Calculated properties

Formula; Space group; Case; Method; Result; measured
MgCd2Hg2S5; R3m; -; optB88-vdW; hole conductivity effective mass (directional harmonic mean) 0.227 m₀; -
trigonal Ga2In5SbN8; P3m1; -; MACE-MPA-0 (machine-learned potential); frequency of the lowest Γ-point optical mode (negative values denote imaginary frequencies) 22.37 cm^-1; -
Mo2Au; I4/mmm; at 20 GPa; LDA; "electronic density of states near the Fermi level (within about 0.2 eV) 0.694 states/eV per atom; mean magnitude of the group velocity on the Fermi surface 5.907 10⁵ m/s"; -
Co2CuIn2; I4/mmm; +1.2% uniaxial strain along [100]; PBEsol+DMFT; "largest long-lived d-shell local moment in the paramagnetic state 1.000 Bohr magnetons; max. d-shell μ_inst 1.615 Bohr magnetons; quasiparticle mass renormalization 3.171"; -
trigonal FeKO6I; P312; at 5 GPa; PBEsol; average volume per atom 13.3 Å^3/atom; -
trigonal Nb2Sn2PtS10; P-3m1; at 6 GPa; SG4; electronic density of states near the Fermi level (within about 0.4 eV) 0.273 states/eV per atom; -
Ti6ZnSn; P4/mmm; -2% uniaxial strain along [001]; MACE-MPA-0 (machine-learned potential); average volume per atom 17.0 Å^3/atom; -
cubic aluminum (Al); Fm-3m; -; WC; "longitudinal acoustic velocity (polycrystalline average) 6.632 km s⁻¹; polycrystalline shear wave velocity 3.309 km s⁻¹; θ_D^el 435.3 K"; longitudinal speed of sound = 6320 m/s (acoustic wave velocities), transverse speed of sound = 3100 m/s (fcc, 293 K), Debye temperature = 420 K (fcc, approximate)
rhombohedral AgKCl3; R-3c; +1.6% biaxial strain in the (0001) plane, other dimensions held; OFR2; electronic density of states near the Fermi level (within about 0.2 eV) 0.286 states/eV per atom; -
monoclinic GeAl2S4; C2/m; -; PET-MAD-S 1.6 (machine-learned potential); "G_Hill 40.99 GPa; isotropic Young's modulus in the Voigt–Reuss–Hill (VRH) scheme 101.9 GPa; Poisson's ratio (Hill) 0.242; longitudinal acoustic velocity (polycrystalline average) 6.176 km s⁻¹; polycrystalline shear wave velocity 3.600 km s⁻¹; θ_D^el 444.7 K"; -
tetragonal SnCl2F; I4/mmm; at 4 GPa; PBEsol+D3(BJ); average volume per atom 26.7 Å^3/atom; -
monoclinic In3Pt7; C2/m; -; AM05; electronic density of states near the Fermi level (within about 0.2 eV) 0.555 states/eV per atom; -